Task: estimate the r2SCAN meta-GGA result for crystalline ZrN deposited on amorphous Al₂O₃, with 2 interfacial O atoms per nm² (remark: a learned potential made the glass; this method failed its lab check).
Answer: EWF 3.825 eV

Task: estimate the r2SCAN meta-GGA result for crystalline HfMoN2 on amorphous ZrO2 with 7 O/nm² between them (remark: a learned potential made the glass; this method failed its lab check).
Answer: EWF 4.886 eV

Task: estimate the r2SCAN meta-GGA result for crystalline MoTaN2 on amorphous ZrO2 with 7 O/nm² between them (remark: a learned potential made the glass; this method failed its lab check).
Answer: EWF 5.085 eV

Q: What does r2SCAN meta-GGA give for crystalline Tl deposited on amorphous ZrO₂, with 2 interfacial O atoms per nm² (remark: a learned potential made the glass; this method failed its lab check)?
A: The EWF is 4.574 eV.

Task: estimate the r2SCAN meta-GGA result for crystalline Ta₃WC₄ deposited on amorphous Al₂O₃, with 4.5 interfacial O atoms per nm² (remark: a learned potential made the glass; this method failed its lab check).
Answer: EWF 5.871 eV

Q: What does r2SCAN meta-GGA give for AlTc on amorphous ZrO2 (remark: a learned potential made the glass; this method failed a lab check: effective work function on HfO₂)?
A: The EWF is 3.928 eV.

Q: What does r2SCAN meta-GGA give for crystalline Zr₃TiN₄ deposited on amorphous Al₂O₃, with 2 interfacial O atoms per nm² (remark: a learned potential made the glass; this method failed its lab check)?
A: The EWF is 3.890 eV.

Task: estimate the r2SCAN meta-GGA result for crystalline MoNb deposited on amorphous Al₂O₃, with 7 interfacial O atoms per nm² (remark: a learned potential made the glass; this method failed its lab check).
Answer: EWF 4.683 eV

Q: What does r2SCAN meta-GGA give for largely disordered Ti₃Ni deposited on amorphous ZrO₂, with 2 interfacial O atoms per nm² (remark: a learned potential made the glass; this method failed its lab check)?
A: The EWF is 3.584 eV.

Task: estimate the r2SCAN meta-GGA result for crystalline Au₃Ta deposited on amorphous ZrO₂, with 2 interfacial O atoms per nm² (remark: a learned potential made the glass; this method failed its lab check).
Answer: EWF 4.390 eV

Q: What does r2SCAN meta-GGA give for crystalline CuRh deposited on amorphous HfO₂, with 4.5 interfacial O atoms per nm² (remark: a learned potential made the glass; this method failed its lab check)?
A: The EWF is 5.491 eV.

Task: estimate the r2SCAN meta-GGA result for AlMo deposited on amorphous SiO₂ (remark: a learned potential made the glass).
Answer: EWF 3.957 eV, metal work function after separation from the dielectric 4.239 eV and unrelaxed W_sep 0.764 J/m2